When a pair made of substitutional In on the Ga site and substitutional Li on the Ga site in wurtzite gallium(III) nitride (charge -1, spin 1/2, about Cs symmetry, nucleus: N with 3 Ga at 1.94 Å and 1 Li at 2.36 Å, with the most spin) is calculated with DD-PBE0 on HSE06 geometries, the isotropic part of the nitrogen-14 hyperfine tensor is 26.5 MHz, the ¹⁴N anisotropic hyperfine constant b (A∥ = a + 2b) is 34.5 MHz, the ¹⁴N NQCC is 3.87 MHz and the integrated spin magnetization in the atom's Voronoi volume is 0.732 electrons.

When a pair made of substitutional Mg on the Al site and substitutional Zn on the Al site in wurtzite aluminium nitride (P63mc, No. 186) (charge 0, spin 1, about Cs symmetry, nucleus: N with 2 Al at 1.88 Å, 1 Mg at 2.06 Å and 1 Zn at 2.06 Å, with the most spin) is calculated with PBEsol on HSE06 geometries, the isotropic part of the nitrogen-14 hyperfine tensor is 5.65 MHz, the ¹⁴N anisotropic hyperfine constant b (A∥ = a + 2b) is 7.01 MHz, the ¹⁴N NQCC is 3.08 MHz and the integrated spin magnetization in the atom's Voronoi volume is 0.509 electrons.

We ran r2SCAN on HSE06 geometries on a pair made of substitutional Si on the B site and substitutional Si on the B site in hexagonal boron nitride (at the measured lattice, charge +1, spin 1/2, about C1 symmetry, nucleus: N with 2 B at 1.43 to 1.44 Å and 1 Si at 1.70 Å, 1.7 Å from the atom with the most spin) (remark: in a test radical the isotropic part was over 25% off the all-electron value) and found that its isotropic part of the nitrogen-14 hyperfine tensor is 20.8 MHz and its ¹⁴N anisotropic hyperfine constant b (A∥ = a + 2b) is 3.22 MHz.

When Pd on Si's site in β-Si3N4 (P63/m) (charge +1, spin 1/2, about Cs symmetry, nucleus: N with 2 Si at 1.75 Å and 1 Pd at 1.83 Å, 1.83 Å from the atom with the most spin) is calculated with PBEsol on HSE06 geometries, the isotropic part of the nitrogen-14 hyperfine tensor is 8.43 MHz, the ¹⁴N anisotropic hyperfine constant b (A∥ = a + 2b) is 6.12 MHz, the ¹⁴N NQCC is -1.43 MHz and the integrated spin magnetization in the atom's Voronoi volume is 0.077 electrons.